{"formula": "diffusion of the pair of substitutional P and a vacancy on Al sites along the Σ5 (310)[001] symmetric tilt grain boundary in CsCl-type RhAl", "xc": "PBEsol", "remark": "not checked against measurements", "segregation energy from the same defect in bulk RhAl (negative if bound) [eV]": -1.43}